First-principles data

compound & symmetry & case & functional & net spin moment [μ_B/atom] \\
\hline
VAlO3 & R32 & +1.5% biaxial strain in the (0001) plane & AM05 & 0.4 \\
MnFe$_2$Ga & I4/mmm, #139 & (001) plane strained biaxially by +0.75% & WC & 0.0 \\